Computed values

DFT (r2SCAN) gives vacancy-mediated Fe diffusion in RuAl (ruthenium aluminide) [Pm-3m] (Ru-site substitutional–vacancy pair, vacancy also on the Ru site) (remark: this method missed its lab check; an upper bound) an activation energy of diffusion at a fixed vacancy concentration of 2.22 eV.